Simulation summary

Q: What does Meep, on r2SCAN with the gap of HSE06 give for vysotskite (PdS) (P42/m)?
A: The wire-grid PER at 365 nm is 35.9 dB and the wire grid polarizer transmission (365 nm) is 63 %.

Q: What does DFT-r2SCAN give for the (0001) surface of Au5Sn4Sb (R-3m)?
A: The WF is 4.6 eV.